First-principles data

InGa2As2Sb (space group I-4m2) / DFT-r2SCAN / ΔHf -0.33 eV per atom
LaAuGa6 (space group P4/mmm, No. 123) / WC (remark: doubtful: it includes the strain energy of another functional's geometry) / ΔHf -0.44 eV per atom
Cu2HgSiTe4 (space group Pmn2_1, No. 31) / DFT-HSE06 / ΔHf -0.24 eV per atom
Ni8Cu3 (space group C2/m, No. 12) / DFT-PBEsol / ΔHf 0.03 eV per atom